Simulation summary

| formula | space group | theory | result |
|---|---|---|---|
| lithium strontium ruthenium oxide (LiSr6Ru2O12) | C2/m | r²SCAN | Ru–O nearest-neighbor distance 1.85 Å; Li–O nearest-neighbor distance 1.97 Å; Sr–O nearest-neighbor distance 2.35 Å |
| Hf3Zn7Al2 intermetallic | R-3m | r²SCAN | nearest-neighbour spacing d(Zn–Zn) 2.52 Å; Zn–Al nearest-neighbor distance 2.57 Å; Hf–Zn nearest-neighbor distance 2.93 Å; Hf–Al nearest-neighbor distance 2.98 Å |
| barium bismuth oxide (Ba8Bi10O27) | R-3 | r²SCAN | C15 8.4 GPa |
| SrNpTiO6 | P-31c | r²SCAN | Ti–O nearest-neighbor distance 1.97 Å; Np–O nearest-neighbor distance 2.06 Å; Sr–O nearest-neighbor distance 2.55 Å |
| ScPd4Sn intermetallic | C2/m | r²SCAN | interband ε_2 at 0.5 eV 54; interband ε_2 at 0.75 eV 44; interband ε_2 at 1 eV 40; interband ε_2 at 1.25 eV 25; interband ε_2 at 1.5 eV 24; interband ε_2 at 2 eV 17 |
| zirconium palladium aluminum germanide (Zr3PdAl3Ge2) | P-62m | r²SCAN | rigidity modulus 47.2 GPa; tensile modulus 126 GPa; Poisson's coefficient ν 0.34; theoretical density 6.40 g/cm³; bulk modulus 130 GPa; Ranganathan–Ostoja-Starzewski anisotropy index 1.7 |
| indium chromium uranium oxide (InCrUO6) | P-31c | HSE06 | calculated energy band gap 2.85 eV |
| chromium titanium tungsten oxide (CrTiWO6) | P42nm | r2SCAN+U | average volume of chromium atoms by Bader partitioning 7.7 Å^3; average volume of titanium atoms by Bader partitioning 6.9 Å^3; average volume of tungsten atoms by Bader partitioning 9.7 Å^3; average volume of oxygen atoms by Bader partitioning 11.9 Å^3 |
| hexagonal Bi2Ge2Te5 | P-3m1 | r2SCAN+rVV10 | Pugh's ratio B/G 1.49; compressional wave velocity 2.90 km/s; transverse wave speed c_T 1.72 km/s; Debye sound velocity v_D 1.91 km/s; characteristic Debye temperature Θ 180 K; minimum lattice thermal conductivity κ_min 0.35 W/(m K) |
| C15H14N2O | P-1 | r2SCAN+rVV10 shifted to the HSE06 gap | direct-transition absorption onset at α = 1 × 10⁴ cm⁻¹ 5.05 eV; calculated onset energy in excess of the band gap E_g 0.17 eV; direct-transition absorption onset at α = 10 × 10⁴ cm⁻¹ 5.23 eV; absorption coefficient at 589 nm from direct transitions 0.00 per μm; ideal solar conversion efficiency of a 0.5 micron thick PV cell without phonon-assisted absorption 0.0 % |
| Ni7Ge2Si | I4/mmm | r²SCAN | intensity reflection coefficient at 450 nm 50 %; intensity reflection coefficient at 550 nm 60 %; intensity reflection coefficient at 633 nm 65 %; intensity reflection coefficient at 650 nm 66 % |
| silver gold fluoride (AgAuF7) | Pnma | r²SCAN | Ag-site V_zz 16.1 ×10²¹ V/m²; η_Q(Ag) 0.23 |